Simulation summary

amorphous In-Zn oxide (In:Zn = 1:3), O atom (bonded to 3 In and 1 Zn; to 3 In and 2 Zn without the defect; 2.93 Å from the defect) at an O vacancy (charge +2; the missing O was bonded to 1 In and 3 Zn; nearest metals Zn at 2.2 Å, Zn at 2.4 Å, Zn at 2.4 Å, In at 2.6 Å and Zn at 3.1 Å)
functional: LAK on r²SCAN geometries
remark: such values missed their lab check; a learned potential made the glass
¹⁷O quadrupole coupling constant (C_Q): -1.45 MHz

amorphous In-Ga oxide (In:Ga = 2:1), O atom (bonded to 1 In and 2 Ga at 1.87 to 2.17 Å), defect-free, quenched sample 5
functional: r²SCAN
remark: such values missed their lab check; a learned potential made the glass
¹⁷O quadrupole coupling constant (C_Q): 5.18 MHz
electric-field-gradient (EFG) asymmetry η: 0.49

amorphous phase of In-Ga-Zn-O with 1:1:2 cation stoichiometry, O atom (bonded to 1 In and 2 Ga at 1.87 to 2.11 Å), defect-free, melt-quenched sample 7
functional: HSE06 on r²SCAN geometries
remark: such values missed their lab check; a learned potential made the glass
¹⁷O quadrupole coupling constant (C_Q): 6.60 MHz

InGaZnO₄ in a low-density amorphous state at 5.24 g/cm³, O atom (bonded to 1 In, 1 Ga and 1 Zn; 3.93 Å from the defect) at interstitial H (charge +1; as a hydroxyl; nearest metals Ga at 2.4 Å, Ga at 2.6 Å, In at 2.8 Å, In at 3.1 Å and Zn at 3.3 Å)
functional: r²SCAN
remark: such values missed their lab check; a learned potential made the glass; includes a lasting rearrangement of the glass
¹⁷O quadrupole coupling constant (C_Q): 5.82 MHz
electric-field-gradient (EFG) asymmetry η: 0.52

amorphous indium zinc oxide with an atomic In:Zn ratio of 5:1, O atom (bonded to 2 In and 1 Zn; 3.56 Å from the defect) at interstitial H (charge -1; as a hydroxyl; nearest metals Zn at 2.2 Å, In at 2.4 Å, In at 2.5 Å, In at 2.7 Å and In at 3.1 Å)
functional: LAK on r²SCAN geometries
remark: such values missed their lab check; a learned potential made the glass; the structure isn't a minimum in HSE06; it may ionize in a larger cell; metals trap two of the electrons, and in HSE06 such forms are almost never as stable as charge +1; includes a lasting rearrangement of the glass
¹⁷O quadrupole coupling constant (C_Q): 5.07 MHz

amorphous Ga-Zn oxide (Ga:Zn = 2:1), O atom (bonded to 2 Ga and 1 Zn; 3.35 Å from the defect) at interstitial H (charge -1; as a hydroxyl; nearest metals Ga at 2.5 Å, Zn at 2.5 Å, Ga at 2.5 Å, Ga at 2.7 Å and Ga at 2.8 Å)
functional: r²SCAN
remark: such values missed their lab check; a learned potential made the glass; metals trap two of the electrons
¹⁷O quadrupole coupling constant (C_Q): 5.30 MHz
electric-field-gradient (EFG) asymmetry η: 0.75

amorphous phase of In-Ga-Zn-O with 2:1:3 cation stoichiometry, O atom (bonded to 3 Zn; to 1 In and 3 Zn without the defect; 1.48 Å from the defect) at an O vacancy holding two H (charge +2; as one H on metal and a hydroxyl; the missing O was bonded to 3 In and 1 Zn; nearest metals In at 2.0 Å, Zn at 2.3 Å, In at 2.4 Å, In at 2.8 Å and Zn at 2.8 Å)
functional: LAK on r²SCAN geometries
remark: such values missed their lab check; a learned potential made the glass; the sign means little, as η is near 1
¹⁷O quadrupole coupling constant (C_Q): 2.84 MHz

amorphous gallium zinc oxide with an atomic Ga:Zn ratio of 5:1, O atom (bonded to 3 Ga; 2.83 Å from the defect) at an O vacancy holding one H (charge +1; as H on metal; the missing O was bonded to 3 Ga; nearest metals Ga at 1.8 Å, Ga at 2.3 Å, Ga at 3.1 Å, Zn at 3.1 Å and Ga at 3.5 Å)
functional: LAK on r²SCAN geometries
remark: such values missed their lab check; a learned potential made the glass
¹⁷O quadrupole coupling constant (C_Q): 5.48 MHz